Calculated properties

We ran HISS on an interstitial O2 molecule in amorphous In-Ga-Zn oxide (In:Ga:Zn = 1:3:2) (at a site beside a void where it rests at charge 0 as a triplet O2 molecule, with O bonded to no metal, and O bonded to no metal) (remark: a learned potential made the glass; not checked against measurements, and a related check on crystals missed; one site in one model) and found that its (2-/0) level's depth below the conduction band minimum is 1.10 eV, its (-/0) level's depth below the conduction band minimum is 1.02 eV and its (2-/-) level's depth below the conduction band minimum is 1.19 eV.
We ran r2SCAN meta-GGA on a substitutional chlorine impurity (Cl_O) in low-density (5.24 g cm⁻³) amorphous InGaZnO<sub>4</sub> (at an O site with original Zn–O bonds of 2.02 and 2.04 Å and In–O bonds of 2.22 and 2.23 Å) (remark: a learned potential made the glass; not checked against measurements; one site in one model; in a larger cell the conduction band may take its electrons) and found that its (-/+) level's depth below the conduction band minimum is -0.81 eV.
We ran HSE06 hybrid DFT on F on O's site in amorphous In-Ga-Zn oxide (In:Ga:Zn = 3:1:1) (at an O site originally bonded to Ga at 2.00 Å, In at 2.19 Å, In at 2.32 Å, In at 2.34 Å) (remark: a learned potential made the glass; not checked against measurements; one site in one model) and found that its (-/+) level's depth below the conduction band minimum is -0.74 eV.
When Ti adatom on a freestanding h-BN monolayer is calculated with HSE06 hybrid DFT (remark: the conduction band edge is a weakly bound state; such values missed their lab check), the (+/2+) level's depth below the conduction band minimum is 6.79 eV and the (0/+) level's depth below the conduction band minimum is 3.18 eV.
We ran HISS on substitutional N at the O site in a-InGaZnO with In:Ga:Zn = 1:1:2 (on a host O site, original nearest neighbours Ga (1.86 Å), Ga (1.88 Å) and Zn (1.99 Å)) (remark: a learned potential made the glass; not checked against measurements, and a related check on crystals missed; a single hole may be bound too weakly; one site in one model; includes a lasting rearrangement of the glass) and found that its (0/+) level's depth below the conduction band minimum is 2.16 eV and its (0/+) level relative to the valence band maximum is 1.18 eV.
When one F atom replacing one O atom in amorphous Ga-Zn oxide (Ga:Zn atomic ratio 5:1) (at the position of a host O atom formerly bound to Ga (1.87 Å), Ga (1.93 Å) and Ga (1.95 Å)) is calculated with r2SCAN meta-GGA (remark: a learned potential made the glass; not checked against measurements; one site in one model; includes a lasting rearrangement of the glass), the (-/+) level's depth below the conduction band minimum is -0.38 eV.
When O interstitial in amorphous In-Ga-Zn-O (In:Ga:Zn = 1:4:1) (at a site where it rests at charge 0 as a peroxide ion, with O bonded to Ga at 2.03 Å, Ga at 2.10 Å, and O bonded to Zn at 2.03 Å, In at 2.17 Å, In at 2.25 Å) is calculated with DD-PBE0 (remark: a learned potential made the glass; not checked against measurements, and a related check on crystals missed; one site in one model), the (2-/0) level's depth below the conduction band minimum is 1.97 eV and the (2-/0) level relative to the valence band maximum is 2.18 eV.
We ran DD-PBE0 on an intact O<sub>2</sub> molecule in the interstitial space of amorphous In–Ga–Zn oxide (In/Ga/Zn = 2/1/2) (at a site next to a void, relaxing in charge state 0 to triplet O<sub>2</sub> with one O–Zn bond of 2.45 Å and the other O not bonded to any metal) (remark: a learned potential made the glass; not checked against measurements, and a related check on crystals missed; one site in one model) and found that its (2-/-) level's depth below the conduction band minimum is 0.61 eV.
We ran r2SCAN meta-GGA on one F atom replacing one O atom in amorphous In-Ga oxide (In:Ga atomic ratio 1:5) (on a host O site, original nearest neighbours Ga (1.83 Å), Ga (1.85 Å) and In (2.13 Å)) (remark: a learned potential made the glass; not checked against measurements; one site in one model; the ion has left its site, so it's more like an interstitial near a neutral vacancy) and found that its (-/+) level's depth below the conduction band minimum is -0.52 eV.
We ran HISS on O interstitial in amorphous In-Ga-Zn-O (In:Ga:Zn = 2:1:3) (at a site where it rests at charge 0 as a peroxide ion, with O bonded to Zn at 2.14 Å, In at 2.27 Å, In at 2.34 Å, and O bonded to Zn at 2.06 Å, Zn at 2.07 Å, Ga at 2.23 Å) (remark: a learned potential made the glass; not checked against measurements, and a related check on crystals missed; a single hole may be bound too weakly; one site in one model; includes a lasting rearrangement of the glass) and found that its (2-/-) level's depth below the conduction band minimum is 1.26 eV and its (2-/-) level relative to the valence band maximum is 1.87 eV.
We ran HISS on one N atom replacing one O atom in amorphous In-Ga oxide (In:Ga atomic ratio 1:2) (on a host O site, original nearest neighbours Ga (1.84 Å), Ga (1.88 Å) and In (2.17 Å)) (remark: a learned potential made the glass; not checked against measurements, and a related check on crystals missed; one site in one model; includes a lasting rearrangement of the glass) and found that its (-/+) level's depth below the conduction band minimum is 1.12 eV and its (-/+) level relative to the valence band maximum is 2.61 eV.
When Cl on O's site in amorphous In-Zn oxide (In:Zn = 1:5) (at an O site originally bonded to Zn at 1.96 Å, Zn at 1.99 Å, Zn at 2.01 Å, Zn at 2.09 Å) is calculated with r2SCAN meta-GGA (remark: a learned potential made the glass; not checked against measurements; one site in one model; the ion has left its site, so it's more like an interstitial near a neutral vacancy; in a larger cell the conduction band may take its electrons; includes a lasting rearrangement of the glass), the (-/+) level's depth below the conduction band minimum is -1.19 eV.